Calculations on ordered Mg0.25Zn0.75O (Cc) (biaxially strained by -3% in the (001) plane) with DFT-r2SCAN yield a volume per atom of 11.5 Å^3/atom.

With DFT-PBEsol, we obtain for beta-Li2TiO3 (C2/c) (-1% biaxial strain in the (100) plane) an average electron effective mass of 1.64 mₑ.